transition-state theory on PBE0-D3(BJ) predicts that the gas-phase reaction Cd(NMe2)2 → CdH(NMe2) + MeN=CH2 (remark: not checked against measurements) has a log10 of the high-pressure rate constant in s⁻¹ (200 °C) of -6.0, a log10 of the high-pressure rate constant in s⁻¹ (300 °C) of -2.6 and a log10 of the high-pressure rate constant in s⁻¹ (400 °C) of -0.2. transition-state theory on ωB97M(2)//PBE0-D3(BJ) predicts that the gas-phase reaction Hf(MeCp)2Me(OMe) → Hf(MeCp)2HMe + HCHO (remark: not checked against measurements) has a log10 of the high-pressure rate constant in s⁻¹ (200 °C) of -14.1, a log10 of the high-pressure rate constant in s⁻¹ (300 °C) of -9.4 and a log10 of the high-pressure rate constant in s⁻¹ (400 °C) of -6.1.